First-principles data

At the r2SCAN+rVV10//rev-vdW-DF2 level, the reaction Ru(Me-amd)2(CO)2* → Ru(Me-amd)2(CO)* + CO* on Ru(0001) precovered with 5.0 H per nm² (1.59 nm² cell, Me-amd: N,N'-dimethylacetamidinate) (remark: the same calculation in rev-vdW-DF2 missed its lab check on clean surfaces' barriers; the search may have missed a lower arrangement of the layer) shows a transition-state energy relative to the adsorbed reactant of 0.28 eV and a TS energy vs. gas-phase reactant of -5.04 eV.
At the RPBE//rev-vdW-DF2 level, the surface reaction NH2NH_ads → NH2N_ads + H_ads on single-crystal Ir(100) shows a transition-state energy relative to the adsorbed reactant of 0.99 eV.
At the RPBE//rev-vdW-DF2 level, the reaction Rh(acac)(cod)* → Rh(CH3C(O)CHC(CH2)O)(cod)* + H* on Rh(211) precovered with 5.6 Al per nm² (1.78 nm² cell, acac: acetylacetonate, cod: 1,5-cyclooctadiene) (remark: it may split as it lands) shows a transition-state energy relative to the adsorbed reactant of 0.56 eV.
At the optB88-vdW//rev-vdW-DF2 level, the dissociation of adsorbed SiCl4 into adsorbed SiCl3 and adsorbed Cl on the Si-terminated (110) surface of Mo3Si precovered with 4.4 Cl per nm² (A = 1.35 nm²) (remark: the same calculation in rev-vdW-DF2 missed its lab check on clean surfaces' barriers; DFT didn't follow the whole path) shows a transition-state energy relative to the adsorbed reactant of 0.29 eV and an E_a,rev (from separately adsorbed products) of 1.56 eV.